{"compound": "wurtzite GaN", "space_group": "P63mc", "system": "Fe on Ga's site next to a vacancy of N, charge +1, spin 5/2, about Cs symmetry, nucleus: Ga with 4 N at 1.94 to 1.96 Å, 3.19 Å from the atom with the most spin, mean of 2 alike", "method": "PBEsol on HSE06 geometries", "⁶⁹Ga nuclear quadrupole coupling eQV_zz/h [MHz]": 6.89, "spin-up minus spin-down electron count in the atom's Voronoi cell [electrons]": 0.015}
{"compound": "HfO2 (Pca2₁) doped with Sn at 12.5% of the cation sublattice", "system": "fully relaxed, one Hf28Sn4O64 special quasirandom structure (SQS), single-domain, x_1 along the long axis and x_3 along P, with P referenced to fluorite", "method": "r²SCAN+rVV10", "remark": "not checked against measurements", "piezoelectric stress constant e33 [C m⁻²]": -1.91, "piezoelectric stress constant e31 [C m⁻²]": -2.58, "piezoelectric stress constant e32 [C m⁻²]": -1.70, "piezoelectric stress constant e15 [C m⁻²]": -0.39, "piezoelectric stress constant e24 [C m⁻²]": 0.44}
{"compound": "first intermediate in the aqueous cleavage of the Sn-O bond of Sn(OH)3-OSn(OH)3 (a cluster model of SnO2) by HO2⁻ (keeping its O-O bond)", "system": "3 further explicit waters, etchant at 1 mol/L, a path on which the metal first binds the new group; at this point: with the bond whole and a new group other than water on the metal", "method": "B3LYP-D4/C-PCM", "Sn–O distance to the leaving group [angstrom]": 2.160}
{"compound": "Ga_Al in γ-TiAl(110) (Al termination, depth 5.5 Å)", "system": "indexed on the four-atom unit cell", "method": "BEEF-vdW on rescaled rev-vdW-DF2 geometries", "remark": "the same calculation in rev-vdW-DF2 missed its lab check on pure metals", "energy change on replacing one aluminum atom with gallium drawn from gaseous GaH3 less 3/2 H2, the removed atom going to solid aluminum [eV]": -1.43}
{"compound": "AlN (aluminium nitride)", "system": "nearest-neighbor V_Al–O_N pair, q = -1, S = 1/2, approximately C1 symmetry", "method": "r²SCAN on HSE06 geometries", "net spin magnetization summed over all Al sites [electrons]": 0.00, "net spin magnetization summed over all N sites [electrons]": 1.00, "net spin magnetization summed over all O sites [electrons]": 0.00}
{"compound": "H-covered (000-1) surface of the 4H polytype of SiC, with bilayer steps", "system": "reaction Cl(g) + H* → HCl(g) (abstraction by a radical) at a surface Si atom at a step's edge, 2.62 nm² surface cell", "method": "HSE06-D3(BJ)//r²SCAN+rVV10", "remark": "not checked against measurements; a carrier lies partly on the slab's underside; the surface has already gained unpaired spins", "precursor-state adsorption energy before reaction (negative = bound) [eV]": -1.19}
{"compound": "amorphous indium gallium zinc oxide with an atomic ratio of In:Ga:Zn = 10:1:1", "system": "in the absence of defects", "method": "LAK on r²SCAN geometries", "remark": "such values missed their lab check, which had only other elements; a learned potential made the glass", "¹¹⁵In C_Q magnitude averaged over sites and over 4 quenched models [MHz]": 195, "minimum over 4 quenched structures of the average absolute quadrupolar coupling C_Q for ¹¹⁵In [MHz]": 189, "mean ¹¹⁵In NQCC magnitude (C_Q, highest of 4 quenched configurations) [MHz]": 199, "scatter (1σ) of the mean size of the quadrupole coupling C_Q of ¹¹⁵In (over 4 quenched samples) [MHz]": 4}
{"compound": "B-doped 3C-SiC (F-43m) with 3.12% of the C sites substituted (1.5×10²¹ cm⁻³)", "system": "regularly spaced neutral dopants, constrained to the pristine r2SCAN cell, no SO coupling", "method": "DFT (r2SCAN)", "remark": "not checked against measurements", "projection of the CBM state onto B [%]": 1.0, "conduction band edge spin splitting (minority minus majority) [eV]": 0.003}
{"compound": "gas-phase dissociation NbMe3⁺ → NbMe2 + CH3⁺", "method": "ωB97M-V//ωB97X-D3(BJ)", "remark": "not checked against measurements", "dissociation energy D_0 [eV]": 6.13}
{"compound": "Mo5Si3 (pentamolybdenum trisilicide)", "space_group": "#140", "system": "Mo_Si, 4-fold site with point symmetry 422", "method": "r²SCAN + dilute-defect thermodynamics with r²SCAN vibrations", "remark": "not checked against measurements", "log10 of the equilibrium defect concentration per lattice site at 400 °C in the stoichiometric crystal": -16.8, "log10 of the equilibrium defect concentration per lattice site at 400 °C with 0.2 at.% excess Mo": -10.5, "log10 of the equilibrium defect concentration per lattice site at 400 °C with 0.2 at.% excess Si": -24.1}
{"compound": "monoclinic hafnium(IV) oxide", "space_group": "#14", "system": "Fe_Hf, total magnetic moment 5 μB for q = +1 and 4 μB for q = 0", "method": "HISS", "remark": "the spin is unsure; a lower electronic state was found; such values missed their lab check", "Franck–Condon relaxation energy in charge state +1 after a vertical transition from charge state 0 [eV]": 1.41, "Huang–Rhys factor in charge state +1, starting from the geometry of charge state 0": 43, "accepting-mode phonon energy ħΩ for charge state +1, along the +1/0 configuration coordinate [meV]": 28, "Franck–Condon relaxation energy in charge state 0 after a vertical transition from charge state +1 [eV]": 1.45, "Huang–Rhys factor in charge state 0, starting from the geometry of charge state +1": 44, "accepting-mode phonon energy ħΩ for charge state 0, along the +1/0 configuration coordinate [meV]": 29}
{"compound": "adsorbed C2H6 on clean InP(110)", "system": "intact molecule, surface coverage 0.68 nm^-2", "method": "ωB97M-V//r²SCAN+rVV10", "remark": "the same calculation in r2SCAN+rVV10 missed its lab check", "adsorption energy, defined as E(adsorbate/surface) − E(surface) − E(free adsorbate) [eV]": -0.35}